Computed values

* disilicon dinitride oxide (Si₂N₂O) in Cmc2₁, orthorhombic, Zn diffusing interstitially, orthorhombic, net charge 0: r2SCAN meta-GGA [0 0 1] migration barrier 0.47 eV
* Al2O3 in C2/m, H migration by the interstitial mechanism, θ-phase, charge +1: HSE06 hybrid DFT [0 1 0] migration barrier 0.34 eV
* beryllium oxide (BeO) in P6₃mc, hexagonal, Au diffusing interstitially, wurtzite, singly positive: r2SCAN meta-GGA migration energy in the (0 0 1) plane 1.17 eV, upper-bound migration barrier for 3D percolation 1.32 eV
* YTi₂Ga₄ in I4/mmm, tetragonal, vacancy-mediated Ga self-diffusion, path: the easiest: r2SCAN on a learned potential's paths diffusion barrier 0.97 eV
* HfO2, Sc migration by the vacancy mechanism, monoclinic, on Hf's site, paired with a vacancy of Hf, charge -5: r2SCAN meta-GGA (remark: The guest and the vacancy have formal charges of one sign, so they may repel, and be kept together only by the definition; this method missed its lab check) [0 0 1] migration barrier 2.37 eV
* ZnSe in F-43m, Sn migration by the vacancy mechanism, zinc-blende, on Zn's site, paired with a vacancy of Zn, charge 0: HSE06 hybrid DFT Em (3D) 1.33 eV, max. ETS over solute jumps 1.33 eV
* aluminum arsenide (AlAs), Sb diffusing interstitially, zinc-blende, singly positive: RPA+ on HSE06's orbitals Em (3D) 1.01 eV
* scheelite-type scandium vanadate in I4₁/a, tetragonal, vacancy-mediated Sc self-diffusion, ion charge: 3, path: the easiest: r2SCAN on a learned potential's paths diffusion barrier 2.64 eV
* silicon nitride (Si₃N₄), Au diffusing interstitially, β-phase, singly negative: RPA+ on r2SCAN's orbitals (remark: this method missed its lab check) [0 0 1] migration barrier 0.13 eV
* germanium dioxide (GeO₂), Ag diffusing interstitially, rutile, singly positive: CCSD(T) embedded in RPA+ (remark: this method missed its lab check) [0 0 1] migration barrier 0.19 eV
* TiO2, H migration by the interstitial mechanism, rutile, charge +1: CCSD(T) embedded in RPA+ (remark: The test that the top is a first-order saddle didn't settle; this method missed its lab check) [0 0 1] migration barrier 0.75 eV
* molybdenum disulfide (MoS₂) in P6₃/mmc, hexagonal, Hf diffusing interstitially, bulk 2H, net charge 0: HSE06 hybrid DFT (remark: In r2SCAN a form with the displaced host atom further from the guest, or the host further rearranged, lies up to 0.3 eV below the lowest compact form; If the spin changes on the way, to 2 unpaired electrons, the barrier in r2SCAN could be as low as 1.14 eV) migration energy in the (0 0 1) plane 1.51 eV
* Y5Al3C4 in P4/mbm, C migration by the vacancy mechanism, path: the easiest: r2SCAN on a learned potential's paths diffusion barrier 2.85 eV
* β-barium orthotitanate, vacancy-mediated Ba self-diffusion, ion charge: 2, path: the easiest: HSE06 on a learned potential's paths diffusion barrier 1.50 eV
* tin dioxide (SnO₂), Cu diffusing interstitially, rutile, singly positive: r2SCAN meta-GGA (remark: this method missed its lab check) [0 0 1] migration barrier 0.07 eV
* NaCd₄P₃ in R3̄m, rhombohedral, P diffusing interstitially, path: the easiest: r2SCAN on a learned potential's paths diffusion barrier 1.05 eV